At the r2SCAN+rVV10 level, an inhibitor layer of p-toluidine (bound by toluidine → C7H8N* + ½ H2) on bare (100) face of TiN (1.78 nm² supercell) (remark: this method missed its lab check on layers' densities and losses) shows a number of molecules per unit area at saturation (until sites run out or further molecules gain over 0.8 eV less than the first) of 5.6 molecules per nm². At the r2SCAN+rVV10 level, the reaction [C6H5O3P]H* + MoO2Cl2 → [C6H5O3P]MoO2Cl* + HCl at a full inhibitor layer of phenylphosphonic acid (bound by PhPO3H2 + OH* → PC6H6O3* + H2O; 3.4 per nm²) on amorphous SiO2 with 4.1 OH/nm² (1.45 nm² supercell) (remark: one patch of a glass that a learned potential made; the slab has a lower form) shows an interatomic distance between the reacting hydrogen and chlorine atoms at the transition state of 3.74 Å, an interatomic distance between the reacting molybdenum and oxygen atoms at the transition state of 3.14 Å, an interatomic distance between the reacting oxygen and hydrogen atoms at the transition state of 1.02 Å and an interatomic distance between the reacting molybdenum and chlorine atoms at the transition state of 2.36 Å. At the transition-state theory on HSE06-D3(BJ)//r2SCAN+rVV10 level, the reaction O-[C4H12NSi]* + Hf(NO3)4 → O-Hf(NO3)3* + [C4H12NSi]NO3 at a full inhibitor layer of bis(dimethylamino)dimethylsilane (bound by SiMe2(NMe2)2 + H* → SiC4H12N* + C2H7N; 1.7 per nm²) on amorphous HfO2 with 6.7 OH/nm² (1.19 nm² surface unit cell, gas-phase pressure of 10 Pa) (remark: not checked against measurements; an unconfirmed saddle; one patch of a glass that a learned potential made; with estimated vibrations) shows a log₁₀ of the net reaction rate per surface site (s⁻¹) at 150 °C, side reactions ignored of -23.1, a log₁₀ of the net reaction rate per surface site (s⁻¹) at 250 °C, side reactions ignored of -19.4 and a log₁₀ of the net reaction rate per surface site (s⁻¹) at 350 °C, side reactions ignored of -16.9. According to transition-state theory on r2SCAN+rVV10, the reaction Ru(tmm)(CO)3 → Ru(tmm)(CO)3* (between the inhibitors; Ru(tmm)(CO)3 = tricarbonyl(trimethylenemethane)ruthenium) at a full inhibitor layer of (tert-butyl)(dimethylamino)dimethylsilane (bound by SiMe2(tBu)(NMe2) → SiC8H20N* + ½ H2; 1.9 per nm²) on clean (0001) surface of ruthenium (1.57 nm² surface unit cell, gas-phase pressure of 10 Pa) (remark: not checked against measurements; from a constrained structure, not a true saddle; the inhibitors move aside, over an unknown barrier; the top may be a constrained point on the way into the layer; with estimated vibrations) has a log₁₀ of the net reaction rate per surface site (s⁻¹) at 150 °C, side reactions ignored of -12.6, a log₁₀ of the net reaction rate per surface site (s⁻¹) at 250 °C, side reactions ignored of -10.5 and a log₁₀ of the net reaction rate per surface site (s⁻¹) at 350 °C, side reactions ignored of -9.1. According to r2SCAN+rVV10, the reaction Hf(NEtMe)4 → Hf(NEtMe)3* + NEtMe* (Hf(NEtMe)4 = tetrakis(ethylmethylamido)hafnium) at a full inhibitor layer of butanethiol (bound by BuSH → C4H9S* + ½ H2; 6.1 per nm²) on clean (110) surface of tungsten (1.48 nm² supercell) (remark: not checked against measurements; a surface atom is drawn up, over an unknown barrier; from a constrained structure, not a true saddle) has an energy of the transition state with respect to the separated reactants of 9.70 eV, an E_a from the adsorbed state of 10.29 eV and an E_TS(inhibited) − E_TS(uninhibited), each at its best site of 12.97 eV.